DFT results

[PBEsol + Boltzmann transport] fcc Al(111) with a single Cl adatom per supercell, surface area per cell: 111 Å² (remark: the same calculation in r2SCAN missed its lab check): degree of diffuse electron scattering, 1 - p (0 when purely specular) = 0.502, (ρ − ρ_bulk)·d per surface of a thick film = 4.49 μΩ cm nm, σ_diff per defect = 1.4 Å², Δ(ρt) relative to the clean surface, per defect per nm² = 0.13 μΩ cm nm
[r2SCAN + Boltzmann transport] Al-terminated θ-CuAl2(001) with one adsorbed F atom per cell, 144 Å² surface cell (remark: this method missed its lab check on pure metals): degree of diffuse electron scattering, 1 - p (0 when purely specular) = 0.282, (ρ − ρ_bulk)·d per surface of a thick film = 5.61 μΩ cm nm, σ_diff per defect = 14.1 Å², Δ(ρt) relative to the clean surface, per defect per nm² = 2.80 μΩ cm nm
[r2SCAN + Boltzmann transport] Ta/Mo(211) (bcc) with one Ta adatom per cell, surface area per cell: 146 Å² (remark: this method missed its lab check): degree of diffuse electron scattering, 1 - p (0 when purely specular) = 0.614, excess resistivity × film thickness per surface, thick-film limit, mean over current directions = 7.05 μΩ cm nm, Δρ·d per surface, thick-film limit, I ∥ [1-1-1] = 6.41 μΩ cm nm, Δρ·d per surface, thick-film limit, I ∥ [01-1] = 7.68 μΩ cm nm, σ_diff per defect = 33.7 Å², Δ(ρt) relative to the clean surface, per defect per nm² = 3.87 μΩ cm nm
[r2SCAN + Boltzmann transport] Pnma Rh2Si(010) with one adsorbed Cl atom per cell, surface area per cell: 80 Å² (remark: this method missed its lab check on pure metals; a wider cell would probably scatter more): degree of diffuse electron scattering, 1 - p (0 when purely specular) = 0.667, excess resistivity × film thickness per surface, thick-film limit, mean over current directions = 15.67 μΩ cm nm, Δρ·d per surface, thick-film limit, I ∥ [100] = 20.98 μΩ cm nm, Δρ·d per surface, thick-film limit, I ∥ [001] = 10.35 μΩ cm nm, σ_diff per defect = 18.1 Å², Δ(ρt) relative to the clean surface, per defect per nm² = 4.25 μΩ cm nm
[r2SCAN + Boltzmann transport] Ni-terminated fluorite NiSi2(100) with a flat, clean surface, primitive surface cell (remark: this method missed its lab check on pure metals): degree of diffuse electron scattering, 1 - p (0 when purely specular) = 0.131, (ρ − ρ_bulk)·d per surface of a thick film = 2.64 μΩ cm nm, diffuse scattering fraction 1 - p before relaxation (0 for specular scattering) = 0.249, fully diffuse value of one surface's contribution to (ρ − ρ0)d in a thick film = 20.18 μΩ cm nm
[PBEsol + Boltzmann transport] Al-terminated D022 Al3Ti(101) with a flat, clean surface, terminated with the top layer 0.87 Å above the next ((Ti)) layer, (1×1) surface cell (remark: the same calculation in r2SCAN missed its lab check on pure metals): degree of diffuse electron scattering, 1 - p (0 when purely specular) = 0.434, excess resistivity × film thickness per surface, thick-film limit, mean over current directions = 13.27 μΩ cm nm, Δρ·d per surface, thick-film limit, I ∥ [010] = 10.92 μΩ cm nm, Δρ·d per surface, thick-film limit, I ∥ [10-1] = 15.64 μΩ cm nm, diffuse scattering fraction 1 - p before relaxation (0 for specular scattering) = 0.436, fully diffuse value of one surface's contribution to (ρ − ρ0)d in a thick film = 30.57 μΩ cm nm
[LAK + Boltzmann transport] Al-terminated CsCl-type RuAl(100) roughened by a half-monolayer strip of its own atoms between two straight steps, step separation ~14.9 Å, 89 Å² surface supercell (remark: the same calculation in r2SCAN missed its lab check on pure metals): degree of diffuse electron scattering, 1 - p (0 when purely specular) = 0.255, excess resistivity × film thickness per surface, thick-film limit, mean over current directions = 2.10 μΩ cm nm, surface-induced resistivity increment times thickness, Δρs·d, per surface (thick film, step-parallel transport along [010]) = 0.55 μΩ cm nm, single-surface contribution to Δρ·d in a thick film with [001] current transverse to the steps = 3.61 μΩ cm nm
[PBEsol + Boltzmann transport] hcp Ru(11-20) roughened by a half-monolayer strip of its own atoms between two straight steps, step separation ~14.1 Å, 120 Å² surface supercell (remark: the same calculation in r2SCAN missed its lab check): degree of diffuse electron scattering, 1 - p (0 when purely specular) = 0.798, excess resistivity × film thickness per surface, thick-film limit, mean over current directions = 6.17 μΩ cm nm, surface-induced resistivity increment times thickness, Δρs·d, per surface (thick film, step-parallel transport along [0001]) = 3.10 μΩ cm nm, single-surface contribution to Δρ·d in a thick film with [1-100] current transverse to the steps = 9.23 μΩ cm nm
[LAK + Boltzmann transport] H/fcc Ir(111) (ordered, one H atom per 1×1 cell), (1×1) surface cell (remark: the same calculation in r2SCAN missed its lab check; the layer's order was imposed; the layer has no moiré or disorder to scatter from): degree of diffuse electron scattering, 1 - p (0 when purely specular) = 0.431, (ρ − ρ_bulk)·d per surface of a thick film = 2.55 μΩ cm nm
[PBEsol + Boltzmann transport] Pmmn Cu3Al(100) roughened by a half-monolayer strip of its own atoms between two straight steps, steps about 15.4 Å apart, 138 Å² surface cell, with the a axis shorter than b (remark: the same calculation in r2SCAN missed its lab check on pure metals): degree of diffuse electron scattering, 1 - p (0 when purely specular) = 0.440, excess resistivity × film thickness per surface, thick-film limit, mean over current directions = 7.09 μΩ cm nm, surface-induced resistivity increment times thickness, Δρs·d, per surface (thick film, step-parallel transport along [001]) = 4.95 μΩ cm nm, single-surface contribution to Δρ·d in a thick film with [010] current transverse to the steps = 9.25 μΩ cm nm
[LAK + Boltzmann transport] D019 Al3Y(0001) with a flat, clean surface, surface area per cell: 137 Å² (remark: the same calculation in r2SCAN missed its lab check on pure metals): degree of diffuse electron scattering, 1 - p (0 when purely specular) = 0.323, (ρ − ρ_bulk)·d per surface of a thick film = 18.50 μΩ cm nm, diffuse scattering fraction 1 - p before relaxation (0 for specular scattering) = 0.327, fully diffuse value of one surface's contribution to (ρ − ρ0)d in a thick film = 57.34 μΩ cm nm
[r2SCAN + Boltzmann transport] fcc Rh(110) with a single F adatom per supercell, surface area per cell: 123 Å² (remark: this method missed its lab check): degree of diffuse electron scattering, 1 - p (0 when purely specular) = 0.574, excess resistivity × film thickness per surface, thick-film limit, mean over current directions = 3.42 μΩ cm nm, Δρ·d per surface, thick-film limit, I ∥ [1-10] = 2.66 μΩ cm nm, Δρ·d per surface, thick-film limit, I ∥ [001] = 4.19 μΩ cm nm, σ_diff per defect = 8.1 Å², Δ(ρt) relative to the clean surface, per defect per nm² = 0.48 μΩ cm nm
[LAK + Boltzmann transport] Al-terminated P63/mmc-Al3Ir(0001) surface, atomically flat and clean, termination whose top layer sits 1.32 Å above the next (Al/Ir) layer, primitive surface unit cell (remark: the same calculation in r2SCAN missed its lab check on pure metals): degree of diffuse electron scattering, 1 - p (0 when purely specular) = 0.003, (ρ − ρ_bulk)·d per surface of a thick film = 0.20 μΩ cm nm, diffuse scattering fraction 1 - p before relaxation (0 for specular scattering) = 0.003, fully diffuse value of one surface's contribution to (ρ − ρ0)d in a thick film = 79.06 μΩ cm nm
[PBEsol + Boltzmann transport] one nickel atom per cell adsorbed on MnP-type NiSi(010), surface area per cell: 114 Å² (remark: the same calculation in r2SCAN missed its lab check on pure metals): degree of diffuse electron scattering, 1 - p (0 when purely specular) = 0.582, excess resistivity × film thickness per surface, thick-film limit, mean over current directions = 12.66 μΩ cm nm, Δρ·d per surface, thick-film limit, I ∥ [100] = 10.43 μΩ cm nm, Δρ·d per surface, thick-film limit, I ∥ [001] = 14.90 μΩ cm nm, σ_diff per defect = 21.5 Å², Δ(ρt) relative to the clean surface, per defect per nm² = 4.67 μΩ cm nm
[LAK + Boltzmann transport] (100) surface of body-centered cubic tungsten with 16.2 oxygen atoms per square nanometer randomly deposited and then annealed, 2-sample average, 161 Å² lateral cell (remark: the same calculation in r2SCAN missed its lab check; the bare face reconstructs in this cell): degree of diffuse electron scattering, 1 - p (0 when purely specular) = 0.745, (ρ − ρ_bulk)·d per surface of a thick film = 17.07 μΩ cm nm
[PBEsol + Boltzmann transport] fcc Cu(111) with a single Ta adatom per supercell, surface area per cell: 89 Å² (remark: the same calculation in r2SCAN missed its lab check; a lower electronic state was found but not used): degree of diffuse electron scattering, 1 - p (0 when purely specular) = 0.719, (ρ − ρ_bulk)·d per surface of a thick film = 8.31 μΩ cm nm, σ_diff per defect = 45.9 Å², Δ(ρt) relative to the clean surface, per defect per nm² = 5.30 μΩ cm nm
[r2SCAN + Boltzmann transport] hcp Ru(10-10) under a thin melt-quenched Ta layer, 92 Å² surface cell, slab cut so its surface layer lies 0.78 Å above the subsurface layer, covered by 26 atoms per nm², mean of 2 samples (remark: this method missed its lab check; a learned potential made the layer; so thin a layer can crystallize, which makes the result depend on the cell; the samples are probably one ordered structure): degree of diffuse electron scattering, 1 - p (0 when purely specular) = 0.470, excess resistivity × film thickness per surface, thick-film limit, mean over current directions = 3.18 μΩ cm nm, Δρ·d per surface, thick-film limit, I ∥ [1-210] = 3.75 μΩ cm nm, Δρ·d per surface, thick-film limit, I ∥ [0001] = 2.60 μΩ cm nm
[r2SCAN + Boltzmann transport] Al-terminated D023 Al3Zr(101) with a flat, clean surface, cut with its top layer 0.49 Å above the next (Al) layer, termination variant 2, primitive surface cell (remark: this method missed its lab check on pure metals): degree of diffuse electron scattering, 1 - p (0 when purely specular) = 0.552, excess resistivity × film thickness per surface, thick-film limit, mean over current directions = 26.88 μΩ cm nm, Δρ·d per surface, thick-film limit, I ∥ [010] = 7.26 μΩ cm nm, Δρ·d per surface, thick-film limit, I ∥ [10-1] = 46.73 μΩ cm nm, diffuse scattering fraction 1 - p before relaxation (0 for specular scattering) = 0.526, fully diffuse value of one surface's contribution to (ρ − ρ0)d in a thick film = 48.68 μΩ cm nm
[LAK + Boltzmann transport] Al-terminated D513 Cu2Al3(0001) with a flat, clean surface, terminated with the top layer 0.95 Å above the next ((Cu)) layer, (1×1) surface cell (remark: the same calculation in r2SCAN missed its lab check on pure metals): degree of diffuse electron scattering, 1 - p (0 when purely specular) = 0.505, (ρ − ρ_bulk)·d per surface of a thick film = 14.67 μΩ cm nm, diffuse scattering fraction 1 - p before relaxation (0 for specular scattering) = 0.505, fully diffuse value of one surface's contribution to (ρ − ρ0)d in a thick film = 29.04 μΩ cm nm
[r2SCAN + Boltzmann transport] fluorite CoSi2(211) with a flat, clean surface, (1×1) surface cell (remark: this method missed its lab check on pure metals): degree of diffuse electron scattering, 1 - p (0 when purely specular) = 0.491, excess resistivity × film thickness per surface, thick-film limit, mean over current directions = 8.82 μΩ cm nm, Δρ·d per surface, thick-film limit, I ∥ [01-1] = 5.78 μΩ cm nm, Δρ·d per surface, thick-film limit, I ∥ [1-1-1] = 11.87 μΩ cm nm, diffuse scattering fraction 1 - p before relaxation (0 for specular scattering) = 0.529, fully diffuse value of one surface's contribution to (ρ − ρ0)d in a thick film = 17.97 μΩ cm nm
[r2SCAN + Boltzmann transport] Al/Zr-terminated L12 Zr3Al(100) with a flat, clean surface, primitive surface cell (remark: this method missed its lab check on pure metals): degree of diffuse electron scattering, 1 - p (0 when purely specular) = 0.195, (ρ − ρ_bulk)·d per surface of a thick film = 5.54 μΩ cm nm, diffuse scattering fraction 1 - p before relaxation (0 for specular scattering) = 0.208, fully diffuse value of one surface's contribution to (ρ − ρ0)d in a thick film = 28.48 μΩ cm nm
[r2SCAN + Boltzmann transport] Ni-terminated CsCl-type NiAl(111) with a flat, clean surface, primitive surface cell (remark: this method missed its lab check on pure metals): degree of diffuse electron scattering, 1 - p (0 when purely specular) = 0.788, (ρ − ρ_bulk)·d per surface of a thick film = 12.44 μΩ cm nm, diffuse scattering fraction 1 - p before relaxation (0 for specular scattering) = 0.792, fully diffuse value of one surface's contribution to (ρ − ρ0)d in a thick film = 15.79 μΩ cm nm
[PBEsol + Boltzmann transport] bcc W(110) capped with a thin melt-quenched SiO2 layer, 40×10¹⁴ atoms/cm² in the layer, 2-sample average, 114 Å² lateral cell (remark: the same calculation in r2SCAN missed its lab check; a learned potential made the layer): degree of diffuse electron scattering, 1 - p (0 when purely specular) = 0.676, excess resistivity × film thickness per surface, thick-film limit, mean over current directions = 9.08 μΩ cm nm, Δρ·d per surface, thick-film limit, I ∥ [001] = 11.11 μΩ cm nm, Δρ·d per surface, thick-film limit, I ∥ [1-10] = 7.05 μΩ cm nm
[PBEsol + Boltzmann transport] L12 Al3Zr(111) under a thin melt-quenched TiN layer, 43×10¹⁴ atoms/cm² in the layer, 2-sample average, 116 Å² lateral cell (remark: the same calculation in r2SCAN missed its lab check on pure metals; a learned potential made the layer; so thin a layer can crystallize, which makes the result depend on the cell; a wider cell would probably scatter more; a lower electronic state was found but not used): degree of diffuse electron scattering, 1 - p (0 when purely specular) = 0.651, (ρ − ρ_bulk)·d per surface of a thick film = 11.21 μΩ cm nm
[r2SCAN + Boltzmann transport] clean, atomically flat FeB-type TiSi(010) surface, (1×1) surface cell (remark: this method missed its lab check on pure metals): degree of diffuse electron scattering, 1 - p (0 when purely specular) = 0.346, excess resistivity × film thickness per surface, thick-film limit, mean over current directions = 21.57 μΩ cm nm, Δρ·d per surface, thick-film limit, I ∥ [001] = 27.08 μΩ cm nm, Δρ·d per surface, thick-film limit, I ∥ [100] = 16.42 μΩ cm nm, diffuse scattering fraction 1 - p before relaxation (0 for specular scattering) = 0.343, fully diffuse value of one surface's contribution to (ρ − ρ0)d in a thick film = 62.31 μΩ cm nm
[LAK + Boltzmann transport] Mo/Si-terminated A15 Mo3Si(100) roughened by 0.5 monolayer of its own atoms on random lattice sites, 2-sample average, 95 Å² lateral cell (remark: the same calculation in r2SCAN missed its lab check on pure metals): degree of diffuse electron scattering, 1 - p (0 when purely specular) = 0.823, excess resistivity × film thickness per surface, thick-film limit, mean over current directions = 16.57 μΩ cm nm, thickness times the resistivity added by one surface of a thick film, for current along whichever of two perpendicular surface axes is less resistive = 16.01 μΩ cm nm, single-surface Δρ × thickness of a thick film, current along the less conductive of two orthogonal surface axes = 17.14 μΩ cm nm
[r2SCAN + Boltzmann transport] fluorite AuAl2(110) roughened by 0.5 monolayer of its own atoms on random lattice sites, 2-sample average, 153 Å² lateral cell (remark: this method missed its lab check on pure metals; the bare face reconstructs in this cell): degree of diffuse electron scattering, 1 - p (0 when purely specular) = 0.805, excess resistivity × film thickness per surface, thick-film limit, mean over current directions = 14.29 μΩ cm nm, Δρ·d per surface, thick-film limit, I ∥ [1-10] = 14.38 μΩ cm nm, Δρ·d per surface, thick-film limit, I ∥ [001] = 14.20 μΩ cm nm
[PBEsol with spin–orbit coupling + Boltzmann transport] clean, atomically flat CsCl-type IrAl(110) surface, surface area per cell: 101 Å² (remark: the same calculation in r2SCAN missed its lab check on pure metals): degree of diffuse electron scattering, 1 - p (0 when purely specular) = 0.193, excess resistivity × film thickness per surface, thick-film limit, mean over current directions = 8.37 μΩ cm nm, Δρ·d per surface, thick-film limit, I ∥ [001] = 1.43 μΩ cm nm, Δρ·d per surface, thick-film limit, I ∥ [1-10] = 15.12 μΩ cm nm, diffuse scattering fraction 1 - p before relaxation (0 for specular scattering) = 0.205, fully diffuse value of one surface's contribution to (ρ − ρ0)d in a thick film = 43.39 μΩ cm nm
[PBEsol + Boltzmann transport] RhAl(111)-Al (CsCl prototype), flat clean surface, (1×1) surface cell (remark: the same calculation in r2SCAN missed its lab check on pure metals): degree of diffuse electron scattering, 1 - p (0 when purely specular) = 0.523, (ρ − ρ_bulk)·d per surface of a thick film = 14.52 μΩ cm nm, diffuse scattering fraction 1 - p before relaxation (0 for specular scattering) = 0.522, fully diffuse value of one surface's contribution to (ρ − ρ0)d in a thick film = 27.78 μΩ cm nm
[PBEsol + Boltzmann transport] fcc Rh(100) under a thin melt-quenched Rh2O3 layer, layer of 43 atoms per nm², mean of 2 samples, 116 Å² surface cell (remark: the same calculation in r2SCAN missed its lab check; a learned potential made the layer): degree of diffuse electron scattering, 1 - p (0 when purely specular) = 0.867, (ρ − ρ_bulk)·d per surface of a thick film = 5.81 μΩ cm nm
[r2SCAN + Boltzmann transport] Al-terminated Cmmm Al2Ti(010) with a flat, clean surface, cut with its top layer 1.89 Å above the next (Ti) layer, primitive surface cell, with the a axis shorter than b (remark: this method missed its lab check on pure metals): degree of diffuse electron scattering, 1 - p (0 when purely specular) = 0.061, excess resistivity × film thickness per surface, thick-film limit, mean over current directions = 2.38 μΩ cm nm, Δρ·d per surface, thick-film limit, I ∥ [100] = 2.42 μΩ cm nm, Δρ·d per surface, thick-film limit, I ∥ [001] = 2.30 μΩ cm nm, diffuse scattering fraction 1 - p before relaxation (0 for specular scattering) = 0.069, fully diffuse value of one surface's contribution to (ρ − ρ0)d in a thick film = 39.13 μΩ cm nm
[r2SCAN + Boltzmann transport] C40 NbSi2(0001) with a flat, clean surface, (1×1) surface cell (remark: this method missed its lab check on pure metals): degree of diffuse electron scattering, 1 - p (0 when purely specular) = 0.139, excess resistivity × film thickness per surface, thick-film limit, mean over current directions = 4.07 μΩ cm nm, thickness times the resistivity added by one surface of a thick film, for current along whichever of two perpendicular surface axes is less resistive = 3.39 μΩ cm nm, single-surface Δρ × thickness of a thick film, current along the less conductive of two orthogonal surface axes = 4.75 μΩ cm nm, diffuse scattering fraction 1 - p before relaxation (0 for specular scattering) = 0.149, fully diffuse value of one surface's contribution to (ρ − ρ0)d in a thick film = 29.39 μΩ cm nm